First-principles data

## Si: the Si(001) surface with 1 P and 1 H added, and 3 Si removed, structure 2a6cd0
PBEsol results
relative energy (starting structure = 0): 0.08 eV